Computed values

compound & system & functional & WBI of the Mo–O(hydroxide) bond & smallest Mo–O(water) Wiberg bond index (WBI) & largest Mo–O(water) Wiberg bond index \\
\hline
aqueous [Mo(OH)(H2O)5]²⁺ & octahedral, quartet & ωB97M-V/SMD//B3LYP-D4 with no outer waters & 0.71 & 0.27 & 0.35 \\